Computed values

crystal, symmetry, system, theory, E_vac − E_CBM [eV]
ordered ZnS0.8Se0.2, No. 119, "(100) slab, 7.7 Å film", PBEsol+D3(BJ), 3.41
ordered Hg0.25Zn0.75S0.25Se0.75, No. 8, "(010) slab, 6.0 Å film", HSE, 3.75
CsScS2, No. 194, "(11-20) slab, 7.7 Å film", SOGGA, 1.93
CdIn4P4Se, No. 160, "(11-20) slab, 8.4 Å film", HSE12, 3.72
ullmannite-type IrSbSe, -, "(001) slab, 12.4 Å film", r²SCAN, 4.59
TlI3, No. 62, "(010) slab, 12.4 Å film", HSE12s, 4.12
ordered ZnSe0.6Te0.4, No. 160, "(11-20) slab, 8.2 Å film", vdW-DF, 3.43
NaFeO6I, No. 149, "(11-20) slab, 5.0 Å film", r2SCAN+rVV10, 5.57
hexagonal YH3O3, -, "(0001) slab, 5.2 Å film", HSE12s, 1.22
ZnInNO, No. 29, "(100) slab, 5.9 Å film", HSE, 3.94
ordered Mg0.2Hg0.8Se, No. 119, "(100) slab, 8.7 Å film", GGA-PBEsol, 4.71
ordered In0.2Al0.8N, No. 82, "(100) slab, 10.6 Å film", r2SCAN+SOC, 4.86